DFT results

compound & symmetry & case & method & result \\
\hline
CdHgMg2Te4 & #8 & +2% biaxial strain parallel to (010) & PBE & longest distance from Hg to its first shell of neighbours 2.915 Å; strain normal to the (010) plane -1.623 % \\
CdHgS4Zn2 & #8 & -3% biaxial strain parallel to (100) & PBEsol & longest distance from Hg to its first shell of neighbours 2.510 Å; strain normal to the (100) plane 2.361 % \\
HgSe2Te2Zn3 & #25 & +0.5% biaxial strain parallel to (001) & r2SCAN & longest distance from Hg to its first shell of neighbours 2.799 Å; strain normal to the (001) plane -0.612 % \\
AsHgI2N & #38 & pressure: 3 GPa & rev-vdW-DF2 & longest distance from Hg to its first shell of neighbours 2.106 Å; change in volume -15.37 % \\
CsHg4K3Sb4 & #10 & +1.5% [100] uniaxial strain & PBE & longest distance from Hg to its first shell of neighbours 2.861 Å; mean transverse strain -0.486 % \\
Cd2Hg2STe3 & #6 & -1.2% biaxial strain parallel to (100) & PBEsol & longest distance from Hg to its first shell of neighbours 2.827 Å; strain normal to the (100) plane 1.674 % \\
Be3CdHgSe5 & #44 & +2.4% [100] uniaxial strain & PBE & longest distance from Hg to its first shell of neighbours 2.673 Å; mean transverse strain -0.603 % \\
BeCd2HgTe4 & #6 & -0.75% biaxial strain parallel to (010) & PBE & longest distance from Hg to its first shell of neighbours 2.861 Å; strain normal to the (010) plane 0.626 % \\
CsHgSe3Y & #63 & -1% biaxial strain parallel to (001) & r2SCAN & longest distance from Hg to its first shell of neighbours 2.736 Å; strain normal to the (001) plane 0.285 % \\
Ag2HgO4Si & #7 & +1.6% [010] uniaxial strain & PBEsol & longest distance from Hg to its first shell of neighbours 2.434 Å; mean transverse strain -0.742 % \\
CdHg2Te4Zn & #25 & -2.4% [001] uniaxial strain & r2SCAN & longest distance from Hg to its first shell of neighbours 2.840 Å; mean transverse strain 0.943 % \\
CdHg5S6 & #6 & -2.25% biaxial strain parallel to (001) & PBE & longest distance from Hg to its first shell of neighbours 2.581 Å; strain normal to the (001) plane 1.950 % \\